- InGaAl2O6 in Cm: GGA-PBEsol (remark: doubtful: it includes the strain energy of another functional's geometry) excess enthalpy over a mechanical mixture of Cm GaAlO3 and Cm InAlO3 -4.465 meV per atom